First-principles data

orthorhombic Mg-Pd-Sn compound Mg₂Pd₅Sn in #55, (100) face by r2SCAN meta-GGA -> surface energy 1.46 J/m²